Simulation summary

Compound, Space group, Case, Functional, Formation energy [eV per atom], experimental value
Ti2W4Al2C5, R3m, -, DFT (r2SCAN), -0.41, -
Cd4OF6, "P-43m, No. 215", -, DFT (r2SCAN), -2.12, -
Cu3PS4, "I-42m, No. 121", -, r²SCAN+rVV10, -0.37, -
Pb2PtBr6, "P2_1/c, No. 14", -, r²SCAN+rVV10, -0.79, -
trirutile-type Bi2MgO6, -, -, DFT (r2SCAN), -1.39, -
Sr2AlNbO6, "P-3m1, No. 164", -, DFT (r2SCAN), -3.24, -
RbPt2Ge2, "I4/mmm, No. 139", -, DFT (PBE), -0.43, -
SrLa2Cu2O6, I4/mmm, -, DFT (r2SCAN), -2.53, -
NbGeAs, "P4/nmm, No. 129", -, DFT (r2SCAN), -0.51, -
rock-salt HfN, -, spin polarization neglected, DFT (r2SCAN), -1.88, HfN (Fm-3m): formation enthalpy = -368.84 kJ/mol (298 K)
CsPt5GaPb2, "P4/mmm, No. 123", -, r²SCAN+rVV10, -0.36, -
β-SbO2, "C2/c, No. 15", -, DFT (r2SCAN), -1.50, Sb2O4 (phase not stated): formation enthalpy = -907.5 kJ/mol (298 K)
Zn(NH2)2, "I-42d, No. 122", -, DFT (r2SCAN), -0.34, Zn(NH2)2 (I41/acd): formation enthalpy = -35 kcal/mol (powder)
IrPTe, "Pbca, No. 61", -, HSE06+D3, -0.78, -
BaIr2B2H, "P4/mmm, No. 123", -, DFT (r2SCAN), -0.56, -
BaCdZnF6, Cmcm, -, DFT (r2SCAN), -3.06, -